DFT results

compound	symmetry	case	method	spin-up minus spin-down p occupation in the atom's PAW sphere [electrons]
α-quartz SiO2	P3221	Al on Si's site next to C on Si's site, charge +1, spin 1, about C1 symmetry, nucleus: O with 1 Si at 1.61 Å and 1 Al at 1.69 Å, 3.37 Å from the atom with the most spin	HSE06 hybrid DFT	0.087